First-principles data

PET-MAD-S 1.6 (machine-learned potential) run on ZrTaSi (space group P4/nmm) finished: heat of formation = -0.75 eV/atom
r2SCAN run on La3Cu3Sb4 (space group I-43d), Ge_Sb, 6.25% Ge-doped finished: unit cell dimension a = 9.870 Å, ΔV_atom/V_atom = -0.579 %